DFT results

With r2SCAN meta-GGA, we obtain for the (201) surface of Nb6OsPd (Pm-3) a WF of 4.0 eV. With r2SCAN meta-GGA, we obtain for the (112) surface of tetragonal CaNi$_2$PSi (No. 129) (no spin) a WF of 3.9 eV.